Simulation summary

compound, system, method, remark, result
amorphous SiO2 (1.4 free OH per nm²), "ligand transfer O* + BF3 → O-BF2* + F*, which hands F to a top Si atom (originally bonded to 4 O), in-plane supercell area: 1.45 nm2", r2SCAN+rVV10, "one patch of a glass that a learned potential made; the site is in a strained three-membered ring; the surface is metastable, as it has a lower form", ΔE_ZPE for the barrier measured from the adsorbed state 0.00 eV; difference in zero-point vibrational energy between the transition state and the separated reactants 0.02 eV; ZPE contribution to the adsorption energy of the unreacted adsorbed state 0.02 eV; ZPE correction to the reaction energy (separated reactants → product) 0.05 eV
hydroxylated α-Al2O3 (0001) with a bridging OH density of 15.3 nm⁻², "reaction O-Zr(NMe2)3* + H2O → O-Zr(NMe2)2(OH)* + HNMe2 (co-reactant's ligand exchange; following O-H* + Zr(NMe2)4 → O-Zr(NMe2)3* + HNMe2; the grafted Zr is bonded to one O and two OH of the surface), computational cell spanning 1.37 nm^2", r2SCAN+rVV10, -, "zero-point correction to the activation barrier (from an intermediate) -0.06 eV; vibrational zero-point contribution to the saddle-point energy relative to the reactants at infinite separation -0.01 eV; vibrational zero-point contribution to the adsorption energy ΔE_ads in the pre-reaction complex 0.09 eV; zero-point contribution to the reaction energy, with reactants and products each at infinite separation 0.07 eV"
(2×1) Si(001) at zero adsorbate coverage, "reaction H2O(g) → OH* + H* (dissociative adsorption) at facing atoms of two dimer rows (bare Si and bare Si), computational cell spanning 2.36 nm^2", r2SCAN+rVV10, -, ZPE contribution to Ea (from the adsorbed state) -0.18 eV; vibrational zero-point contribution to the saddle-point energy relative to the reactants at infinite separation -0.07 eV; vibrational zero-point contribution to the adsorption energy ΔE_ads in the pre-reaction complex 0.11 eV
clean TiN(100) slab, "etch step *NH2 + *NH → *N + NH3(g) (NH3 forming from NH2 and a neighbouring NH; once the site has reacted with 3 HF), in-plane supercell area: 1.16 nm2", r2SCAN+rVV10, the initial surface may have a lower form; the reference surface relaxed to a lower form; the saddle covers only a later part of the step, ΔE_ZPE for the activation barrier -0.14 eV
GaN(0001) with three Cl for every four top Ga atoms, "ligand transfer Cl* + H(Me2amd) → Me2amd* + HCl (Me2amd = N,N'-dimethylacetamidinate), which hands Me2amd to a top Ga atom (originally bonded to 3 N and 2 Cl), in-plane supercell area: 1.05 nm2", r2SCAN+rVV10, the polar slab has an unscreened field; the saddle may be that of another motion, ΔE_ZPE for the barrier measured from the adsorbed state 0.00 eV; difference in zero-point vibrational energy between the transition state and the separated reactants 0.00 eV